Compound & Space group & System & Functional & Result \\
\hline
Sc2Te & I4/mmm & +1.5% biaxial strain in the (001) plane & PET-OMat-S (machine-learned potential) & E(ε) − E(0) 3.454 meV/atom; average in-plane stress (σ_xx + σ_yy)/2 (tensile > 0) 1.590 GPa \\
TiRu5Al4 & P4/mmm & - & PET-MAD-S 1.6 (machine-learned potential) & lowest zone-centre optic mode frequency (negative when imaginary) 74.93 1/cm \\
RbIBr2 & R-3m & - & HSE06 & theoretical VBM–CBM gap 2.9 eV \\
monoclinic HfTiRuPtSb2 & Cc & +2.4% strain along the [010] axis, no transverse cell relaxation & PBEsol & E(ε) − E(0) 8.329 meV/atom; uniaxial stress (tension positive) 5.492 GPa \\
cubic PoO2 & Fm-3m & +3% (001) biaxial strain & r2SCAN & lowest zone-centre optic mode frequency (negative when imaginary) -108.4 1/cm \\
tetragonal InSc3Ag2 & P4/mmm & - & PBEsol & density of electronic states g(E) within roughly 0.2 eV on either side of the Fermi level 0.873 states/eV per atom; G_H 34.54 GPa; Hill-averaged Young's modulus 91.35 GPa; single-crystal elastic constant C11 109.9 GPa; single-crystal elastic constant C12 70.36 GPa; single-crystal elastic constant C13 76.62 GPa \\
orthorhombic NbNi5 & Cmmm & - & r2SCAN & ΔE_f -0.2 eV/atom \\
trigonal SnGe4Si & P3m1 & - & MGGAC & hole conductivity effective mass (directional harmonic mean) 0.152 m_e \\